r2SCAN gives neutral Va_Te (site 2 of 5) in ordered Cd0.2Hg0.6Zn0.2Te (No. 8) (30-atom simulation cell) a mean radial shift ⟨Δr⟩ of the defect's first neighbours (negative if inward) of -0.168 Å and a largest displacement magnitude among host-lattice atoms of 2.391 Å.

HSE06 gives neutral H_i in rubidium arsenide (Rb3As2) (No. 15) (30-atom simulation cell) a density of electronic states g(E) within roughly 0.4 eV on either side of the Fermi level of 0.663 states/eV per atom.

r2SCAN predicts that ordered Ta1.5Nb2.5Si3 (No. 38) has a ρ of 8.722 g/cc, a nearest-neighbor distance averaged over all atoms of 2.719 Å, an a-axis lattice constant of 4.796 Å, a unit cell dimension b of 4.796 Å, a unit-cell parameter c of 19.46 Å and a Nb–neighbour distance averaged over the 10 closest atoms of 2.783 Å.

DSH gives Al_Ga (site 1 of 2) in Ga2Mg3N8Si3 (No. 81) (sublattice concentration 1/4) a theoretical widest DOS gap near the Fermi level EF of 5.041 eV and a theoretical ε(lowest unoccupied) − ε(highest occupied) of 5.041 eV.